Simulation summary

crystal; case; functional; remark; result
Cu (111), bare; "reaction HfCpCl3 → Hf(C5H5)Cl2* + Cl* (HfCpCl3 = trichloro(cyclopentadienyl)hafnium) at a full inhibitor layer of acetylacetone (enol) (bound by Hacac → C5H7O2* + ½ H2; 2.7 per nm²), 1.48 nm² cell"; r2SCAN+rVV10; "not checked against measurements; a higher saddle may lie on the way; the inhibitors move aside, over an unknown barrier"; "transition-state energy (relative to the separated reactants) 0.03 eV; activation barrier (from the adsorbed state) 0.96 eV; shift of the transition-state energy by the inhibitor (inhibited less uninhibited surface, each at its best site) 1.12 eV"
amorphous Al3O3N; reaction Al-N + H2O → Al-OH + H-N of one molecule with one Al-N bond, lowest found in a search over such bonds; PBE0-D3(BJ) on r2SCAN+rVV10 geometries; "barely checked against measurements; a learned potential made the glass; probably about 0.2 eV too low, to judge by coupled cluster on molecules; the search is unsure in glasses with a metal; the molecule may have easier ways to react"; transition-state energy (relative to the free gas and the empty glass) 0.36 eV
Ru (0001), bare; "reaction [C4H11O3P]* + Ru(dmbd)(CO)3 → [C4H11O3P]Ru(dmbd)(CO)2* + CO (Ru(dmbd)(CO)3 = tricarbonyl(2,3-dimethylbutadiene)ruthenium) at a full inhibitor layer of butylphosphonic acid (bound by BuPO3H2 → PC4H10O3* + ½ H2; 5.7 per nm²), 1.57 nm² cell"; optB88-vdW//r2SCAN+rVV10; "not checked against measurements; from a constrained structure, not a true saddle; the reference layer relaxed to a lower form"; "transition-state energy (relative to the separated reactants) 6.33 eV; activation barrier (from the adsorbed state) 7.00 eV"
a-HfO2 with an OH site density of 6.7 sites/nm²; reaction O-H* + WF6 → O-WF5* + HF, 1.19 nm² cell; ωB97M-V//r2SCAN+rVV10; "r2SCAN+rVV10 missed its lab check on barriers; a higher saddle may lie on the way; a lower path may exist; one patch of a glass that a learned potential made"; transition-state energy (relative to the separated reactants) -1.19 eV
Si44N62H26 model of a-SiN:H with 20% hydrogen content; reaction Si-H + H2S → Si-SH + H2 of one molecule with one Si-H bond, at one 1.47 Å bond picked for a low transition state, with the attacked Si bonded to 1 H and 3 N, and the leaving H to 1 Si; PBE0-D3(BJ) on r2SCAN+rVV10 geometries; "barely checked against measurements; the glass is a bond-switching model; other bonds change too; probably about 0.2 eV too low, to judge by coupled cluster on molecules"; "transition-state energy (relative to the free gas and the empty glass) 1.30 eV; activation barrier (from the molecule's lowest state beside the bond) 2.10 eV"
a-SiO2 with an OH site density of 4.1 sites/nm²; "reaction O-[C4H12NSi]* + HfCp2Cl2 → O-Hf(C5H5)2Cl* + [C4H12NSi]Cl (HfCp2Cl2 = dichlorobis(cyclopentadienyl)hafnium) at a full inhibitor layer of bis(dimethylamino)dimethylsilane (bound by SiMe2(NMe2)2 + H* → SiC4H12N* + C2H7N; 2.1 per nm²), 1.45 nm² cell"; optB88-vdW//r2SCAN+rVV10; "not checked against measurements; a higher saddle may lie on the way; one patch of a glass that a learned potential made; the slab has a lower form"; "transition-state energy (relative to the separated reactants) 2.02 eV; activation barrier (from the adsorbed state) 3.18 eV"
β-Si3N4(0001) with mixed OH/NH termination (6.0 and 6.0 groups per nm², respectively); "reaction O-H* + Hf(NMe2)4 → O-Hf(NMe2)3* + HNMe2 (Hf(NMe2)4 = tetrakis(dimethylamido)hafnium) at a full inhibitor layer of bis(dimethylamino)dimethylsilane (bound by SiMe2(NMe2)2 + H* → SiC4H12N* + C2H7N; 2.0 per nm²), less one molecule per cell,, 1.50 nm² cell"; ωB97M-V//r2SCAN+rVV10; "not checked against measurements; an unconfirmed saddle; the slab has a lower form"; "transition-state energy (relative to the separated reactants) -1.13 eV; activation barrier (from the adsorbed state) 0.07 eV; shift of the transition-state energy by the inhibitor (inhibited less uninhibited surface, each at its best site) -0.27 eV"
phosphosilicate glass with one P to eight Si (modelled as Si32P4O74); reaction Si-O + HCl → Si-Cl + H-O of one molecule with one Si-O bond, at one 1.63 Å bond picked for a low transition state, with the attacked Si bonded to 4 O, and the leaving O to 2 Si at an angle of 137° to the bond; rev-vdW-DF2 on r2SCAN+rVV10 geometries; "barely checked against measurements; the glass is a bond-switching model; probably about 0.2 eV too low, to judge by coupled cluster on molecules; the highest of 2 saddles"; "transition-state energy (relative to the free gas and the empty glass) 0.69 eV; activation barrier (from the molecule's lowest state beside the bond) 1.07 eV"
a-Al2O3 with an OH site density of 7.2 sites/nm²; "reaction Mo(CO)6 → Mo(CO)5* + CO at a full inhibitor layer of bis(dimethylamino)dimethylsilane (bound by SiMe2(NMe2)2 + H* → SiC4H12N* + C2H7N; 1.8 per nm²), 1.11 nm² cell"; HSE06-D3(BJ)//r2SCAN+rVV10; "not checked against measurements; one patch of a glass that a learned potential made; the slab has a lower form"; "transition-state energy (relative to the separated reactants) 0.98 eV; activation barrier (from the adsorbed state) 1.57 eV; reaction energy (from the separated reactants to the adsorbed products) 0.33 eV; reaction energy (from the separated reactants to the separated products) 0.58 eV"
bare TiN(100); "reaction Ru(PhEt)(Et-chd) → Ru(PhEt)* + Et-chd* (Ru(PhEt)(Et-chd) = (1-ethyl-1,4-cyclohexadiene)(ethylbenzene)ruthenium) at a full inhibitor layer of aniline (bound by aniline → C6H6N* + ½ H2; 4.5 per nm²), 1.78 nm² cell"; rev-vdW-DF2//r2SCAN+rVV10; "not checked against measurements; a structure isn't fully relaxed; a surface atom is drawn up, over an unknown barrier; from a constrained structure, not a true saddle; its electronic state is in doubt"; "transition-state energy (relative to the separated reactants) 5.74 eV; activation barrier (from the adsorbed state) 6.26 eV; shift of the transition-state energy by the inhibitor (inhibited less uninhibited surface, each at its best site) 5.35 eV"
W (110), bare; "reaction HfCp(NMe2)3 → C11H22HfN3* + H* (by C-H scission; HfCp(NMe2)3 = (cyclopentadienyl)tris(dimethylamido)hafnium) at a full inhibitor layer of bis(dimethylamino)dimethylsilane (bound by SiMe2(NMe2)2 → SiC4H12N* + C2H6N*; 1.3 per nm²), 1.48 nm² cell"; r2SCAN+rVV10; "not checked against measurements; the inhibitors move aside, over an unknown barrier"; "transition-state energy (relative to the separated reactants) 0.69 eV; activation barrier (from the adsorbed state) 1.45 eV; shift of the transition-state energy by the inhibitor (inhibited less uninhibited surface, each at its best site) 3.91 eV; reaction energy (from the separated reactants to the adsorbed products) -0.36 eV"
hydrogenated a-SiCN containing 39 atom % H (Si36N22C28H54 supercell); reaction Si-H + H2 → Si-H + H2 of one molecule with one Si-H bond, at one 1.46 Å bond picked for a low product, with the attacked Si bonded to 1 H and 3 N, and the leaving H to 1 Si; PBE0-D3(BJ) on r2SCAN+rVV10 geometries; "barely checked against measurements; the glass is a bond-switching model; other bonds change too; probably about 0.2 eV too low, to judge by coupled cluster on molecules"; "transition-state energy (relative to the free gas and the empty glass) 2.89 eV; activation barrier (from the molecule's lowest state beside the bond) 2.95 eV"
Al2SiO5 (amorphous); reaction Si-O + NH3 → Si-NH2 + H-O of one molecule with one Si-O bond, mean over 3 typical bonds; rev-vdW-DF2 on r2SCAN+rVV10 geometries; "barely checked against measurements; a learned potential made the glass; probably about 0.2 eV too low, to judge by coupled cluster on molecules; the search is unsure in glasses with a metal; at some sites the attacked bond doesn't fully break; at some sites a higher saddle may lie on the way"; transition-state energy (relative to the free gas and the empty glass) 2.22 eV
hydroxylated m-ZrO2(-111) with 4.5 × 10¹⁴ bridging OH/cm²; reaction O-H* + MoCp2H2 → O-MoH2(C5H5)* + CpH (MoCp2H2 = bis(cyclopentadienyl)dihydridomolybdenum), 1.33 nm² cell; r2SCAN+rVV10; this method missed its lab check on barriers; transition-state energy (relative to the separated reactants) 0.55 eV
amorphous Si2N2O substrate exposing 1.7 NH2, 3.4 OH and 3.4 NH sites per square nanometer; reaction O-H* + SiHCl3 → O-SiHCl2* + HCl, 1.18 nm² cell; rev-vdW-DF2//r2SCAN+rVV10; "r2SCAN+rVV10 missed its lab check on barriers; its edge-sharing tetrahedra may be unusually reactive; one patch of a glass that a learned potential made; the slab has a lower form"; transition-state energy (relative to the separated reactants) -0.16 eV
amorphous hydrogenated silicon carbide (a-SiC:H) containing 42 at.% hydrogen (Si40C44H60 model); reaction Si-CH3 + HCl → Si-Cl + CH4 of one molecule with one Si-CH3 bond, lowest found in a search over such bonds; PBE0-D3(BJ) on r2SCAN+rVV10 geometries; "barely checked against measurements; the glass is a bond-switching model; probably about 0.2 eV too low, to judge by coupled cluster on molecules"; transition-state energy (relative to the free gas and the empty glass) 0.98 eV